Task: estimate the r2SCAN+rVV10 result for the etch step (*Ge)(*Si)(*SiCl)GeCl + Cl2(g) → (*Ge)(*Si)GeCl2 + *SiCl2 (Cl2 breaking the Ge-Si dimer bond) on chlorine-passivated Si<sub>0.5</sub>Ge<sub>0.5</sub>(100)-2×1 surface with a single Cl bonded to every dimer atom (at the Ge initially bonded to Cl (2.16 Å), Si (2.41 Å), Si (2.47 Å) and Ge (2.44 Å), breaking its 2.47 Å bond, 1.22 nm² cell) (remark: a state is metallic, and so sensitive to the k-mesh; one random arrangement of the alloy).
Answer: dipole change Δμ per cell along the outward surface normal (TS minus starting surface) -0.15 e Å, partial atomic charge (Hirshfeld) of the reacting Ge in the transition structure 0.11 e and partial atomic charge (Hirshfeld) of the reacting Si in the transition structure 0.11 e

Task: estimate the r2SCAN+rVV10 result for the etch step Br2(g) → Br (on 1 O) + Br (on 2 In) (Br2 breaking its Br-Br bond) on clean bixbyite In<sub>2</sub>O<sub>3</sub>(111) surface (cell area 1.78 nm²).
Answer: outward supercell dipole with surface-bound products minus that of the starting surface -0.10 e Å

Q: What does r2SCAN+rVV10 give for the reaction Ta-O-H* + SiH3(NiPr2) → Ta-O-SiH3* + HNiPr2 (next cycle's ligand exchange; following O-H* + TaCl5 → O-TaCl4* + HCl and then O-TaCl4* + H2O → O-TaCl3(OH)* + HCl and then O-TaCl3(OH)* + H2O → O-TaCl2(OH)2* + HCl and then O-TaCl2(OH)2* + H2O → O-TaCl(OH)3* + HCl and then O-TaCl(OH)3* + H2O → O-Ta(OH)4* + HCl; the grafted Ta is bonded to one O and one OH of the surface) on hydroxylated α-cristobalite SiO<sub>2</sub>(101) (single silanols, 4.9 OH/nm²) (cell area 1.63 nm²)?
A: The Δμ<sub>⊥</sub> per cell after the step vs. the surface before it (positive outward, any gas product removed) is -0.08 e Å.

Q: What does r2SCAN+rVV10 give for the etch step (*Si)2(*SiCl)SiCl + ClF3(g) → (*Si)2SiClF + *SiCl(ClF2) (ClF3 breaking the Si-Si dimer bond) on Si(100)-(2×1), with one Cl on each dimer atom (1.18 nm² cell)?
A: The change in supercell dipole along the outward surface normal, from the pre-reaction surface to the post-reaction surface free of gaseous products is -0.52 e Å.